6-cation-layer free-standing (0001) slab of hexagonal wurtzite GaN (P63mc), 2×2 supercell, 4 Cl⁻ adsorbed on the positive surface and as many H⁺ on the negative surface per 35 Å² cell
functional: r2SCAN+rVV10
remark: not checked against measurements; the relaxation didn't fully converge
⟨d(M–NH)⟩ for μ_3-NH on the P− face: 1.95 Å
average QTAIM charge of NH with 3 cation neighbors at the surface with negative polarization charge: -1.17 e